Simulation summary

compound	system	method	remark	result
the reaction RuO4* → RuO3* + O* on Ru(0001) precovered with 11.8 H per nm²	1.02 nm² cell	harmonic transition-state theory on optB88-vdW//rev-vdW-DF2	the same calculation in rev-vdW-DF2 missed its lab check on clean surfaces' barriers; it may split as it lands; may be too fast, as any rise to the separated fragments isn't counted	200 °C forward rate constant, log10(k/s⁻¹) 9.4; 300 °C forward rate constant, log10(k/s⁻¹) 9.9; 400 °C forward rate constant, log10(k/s⁻¹) 10.3
decomposition of surface-bound N2H4 to surface-bound NH2NH and H on Mo(110) with 3.6 coadsorbed Br atoms per nm²	slab cell with a surface area of 1.12 nm²	harmonic transition-state theory on RPBE//rev-vdW-DF2	-	200 °C forward rate constant, log10(k/s⁻¹) 7.9; 300 °C forward rate constant, log10(k/s⁻¹) 8.8; 400 °C forward rate constant, log10(k/s⁻¹) 9.5; 300 °C reverse rate constant per site at unit coverages, log10(k/s⁻¹) 0.3
reaction AlH3(N(CH3)3)* → AlH2(N(CH3)3)* + H* on Ir(111) precovered with 11.6 Al per nm²	slab cell with a surface area of 1.03 nm²	harmonic transition-state theory on r2SCAN+rVV10//rev-vdW-DF2	the same calculation in rev-vdW-DF2 missed its lab check on clean surfaces' barriers; the surface itself rearranges; an adsorbed state may be short-lived; the search may have missed a lower arrangement of the layer; no saddle, as the path falls straight to the products; may be too fast, as any rise to the separated fragments isn't counted	200 °C forward rate constant, log10(k/s⁻¹) 12.9; 300 °C forward rate constant, log10(k/s⁻¹) 12.9; 400 °C forward rate constant, log10(k/s⁻¹) 12.9
splitting of surface-bound MoCl5 into adsorbed MoCl4 and one chlorine adatom on the silicon-terminated (112) face of tetragonal MoSi2 precovered with 7.3 hydrogen atoms per square nanometer	slab cell with a surface area of 1.24 nm²	harmonic transition-state theory on optB88-vdW//rev-vdW-DF2	the same calculation in rev-vdW-DF2 missed its lab check on clean surfaces' barriers; the layer rearranges into a higher form than its reference, and a lower one may exist; it may split as it lands; the surface itself rearranges; may be too fast, as any rise to the separated fragments isn't counted	200 °C forward rate constant, log10(k/s⁻¹) 6.8; 300 °C forward rate constant, log10(k/s⁻¹) 7.7; 400 °C forward rate constant, log10(k/s⁻¹) 8.4
bond scission of adsorbed CHC that gives C2* and H* on nickel (111)	-	harmonic transition-state theory on optB88-vdW//rev-vdW-DF2	the same calculation in rev-vdW-DF2 missed its lab check on barriers	200 °C forward rate constant, log10(k/s⁻¹) 0.4; 300 °C forward rate constant, log10(k/s⁻¹) 2.6; 400 °C forward rate constant, log10(k/s⁻¹) 4.2; 300 °C reverse rate constant per site at unit coverages, log10(k/s⁻¹) 6.6
AlH(N(CH3)2)* → AlH* + N(CH3)2* on the Al-terminated Al3Ti(110) surface	-	harmonic transition-state theory on optB88-vdW//rev-vdW-DF2	the same calculation in rev-vdW-DF2 missed its lab check on barriers	200 °C forward rate constant, log10(k/s⁻¹) 4.7; 300 °C forward rate constant, log10(k/s⁻¹) 6.3; 400 °C forward rate constant, log10(k/s⁻¹) 7.3; 300 °C reverse rate constant per site at unit coverages, log10(k/s⁻¹) 8.5
bond scission of adsorbed CH2CHCHCH2 that gives CH2CHCCH2* and H* on rhodium (111)	-	harmonic transition-state theory on RPBE//rev-vdW-DF2	-	200 °C forward rate constant, log10(k/s⁻¹) 8.2; 300 °C forward rate constant, log10(k/s⁻¹) 9.0; 400 °C forward rate constant, log10(k/s⁻¹) 9.6; 300 °C reverse rate constant per site at unit coverages, log10(k/s⁻¹) 8.7; log10 of the reactive sticking probability at 300 °C -0.8
decomposition of chemisorbed or physisorbed CHCCHCCH to surface-bound CHCCHCC and H on Al/Co-terminated CoAl(110)	-	harmonic transition-state theory on RPBE//rev-vdW-DF2	-	200 °C forward rate constant, log10(k/s⁻¹) 5.1; 300 °C forward rate constant, log10(k/s⁻¹) 6.5; 400 °C forward rate constant, log10(k/s⁻¹) 7.6; 300 °C reverse rate constant per site at unit coverages, log10(k/s⁻¹) 5.2
the reaction AlH2(N(CH3)3)* → AlH2* + N(CH3)3* on Al/Sc-terminated Al3Sc(111)	-	harmonic transition-state theory on r2SCAN+rVV10//rev-vdW-DF2	the same calculation in rev-vdW-DF2 missed its lab check on barriers	200 °C forward rate constant, log10(k/s⁻¹) 6.0; 300 °C forward rate constant, log10(k/s⁻¹) 7.3; 400 °C forward rate constant, log10(k/s⁻¹) 8.3; 300 °C reverse rate constant per site at unit coverages, log10(k/s⁻¹) 7.7
surface step PO* -> O* + P* on MnP-type RhSi (011), Si-terminated, in the b < a < c axis setting	-	harmonic transition-state theory on RPBE//rev-vdW-DF2	-	200 °C forward rate constant, log10(k/s⁻¹) 3.1; 300 °C forward rate constant, log10(k/s⁻¹) 4.9; 400 °C forward rate constant, log10(k/s⁻¹) 6.2; 300 °C reverse rate constant per site at unit coverages, log10(k/s⁻¹) 10.4
reaction AlH2(N(CH3)3)* → AlH(N(CH3)3)* + H* on Al-terminated θ-CuAl2(001)	-	harmonic transition-state theory on optB88-vdW//rev-vdW-DF2	the same calculation in rev-vdW-DF2 missed its lab check on barriers; the surface itself rearranges	200 °C forward rate constant, log10(k/s⁻¹) 8.8; 300 °C forward rate constant, log10(k/s⁻¹) 9.6; 400 °C forward rate constant, log10(k/s⁻¹) 10.2; 300 °C reverse rate constant per site at unit coverages, log10(k/s⁻¹) 11.1
reaction acac* → CH3C(O)CC(CH3)O* + H* on Al-terminated RuAl(100)	acac: acetylacetonate	harmonic transition-state theory on r2SCAN+rVV10//rev-vdW-DF2	the same calculation in rev-vdW-DF2 missed its lab check on barriers	200 °C forward rate constant, log10(k/s⁻¹) 6.9; 300 °C forward rate constant, log10(k/s⁻¹) 8.2; 400 °C forward rate constant, log10(k/s⁻¹) 9.2; 300 °C reverse rate constant per site at unit coverages, log10(k/s⁻¹) 6.7
CH2CH* → CH2* + CH* on the Mo/N-terminated β-Mo2N(001) surface	-	harmonic transition-state theory on r2SCAN+rVV10//rev-vdW-DF2	the same calculation in rev-vdW-DF2 missed its lab check on barriers	200 °C forward rate constant, log10(k/s⁻¹) 4.3; 300 °C forward rate constant, log10(k/s⁻¹) 5.8; 400 °C forward rate constant, log10(k/s⁻¹) 6.8; 300 °C reverse rate constant per site at unit coverages, log10(k/s⁻¹) 0.2
reaction Ni(Me-amd)* → Ni* + Me-amd* on Al/Ni-terminated NiAl(110) precovered with 4.3 CN per nm²	0.94 nm² cell, Me-amd: N,N'-dimethylacetamidinate	harmonic transition-state theory on rev-vdW-DF2	this method missed its lab check on clean surfaces' barriers; the surface itself rearranges; the saddle has no imaginary mode on a rigid slab; the layer rearranges into a higher form than its reference, and a lower one may exist; the search may have missed a lower arrangement of the layer	200 °C forward rate constant, log10(k/s⁻¹) 10.7; 300 °C forward rate constant, log10(k/s⁻¹) 10.9; 400 °C forward rate constant, log10(k/s⁻¹) 11.1
dissociation of adsorbed Ta(NH2)Cl4 to adsorbed TaCl4 and NH2 on N-terminated ε-TaN(10-11)	-	harmonic transition-state theory on r2SCAN+rVV10//rev-vdW-DF2	the same calculation in rev-vdW-DF2 missed its lab check on barriers; a bond is so stretched that an adsorbate may be little more than its pieces	200 °C forward rate constant, log10(k/s⁻¹) 9.9; 300 °C forward rate constant, log10(k/s⁻¹) 10.5; 400 °C forward rate constant, log10(k/s⁻¹) 10.9
decomposition of chemisorbed or physisorbed SiClF2 to surface-bound SiF2 and Cl on Co/Si-terminated CoSi2(110)	-	harmonic transition-state theory on optB88-vdW//rev-vdW-DF2	the same calculation in rev-vdW-DF2 missed its lab check on barriers; the saddle has no imaginary mode on a rigid slab	200 °C forward rate constant, log10(k/s⁻¹) 10.6; 300 °C forward rate constant, log10(k/s⁻¹) 11.0; 400 °C forward rate constant, log10(k/s⁻¹) 11.3; 300 °C reverse rate constant per site at unit coverages, log10(k/s⁻¹) 11.9